DFT results

formula & space group & case & functional & ΔM$_{tot}$ of the cell on adding one Mn atom [μB] \\
\hline
Ni$_{2}$Si$_{2}$Zr & I4/mmm, No. 139 & interstitial manganese & r²SCAN & 4 \\